Computed values

DFT (LDA) gives YGe3 [Cmcm] a computed E_gap of 0.00 eV.
DFT (r2SCAN) predicts that NaCuS2 [C2/m, no. 12] has an enthalpy of formation of -0.61 eV per atom.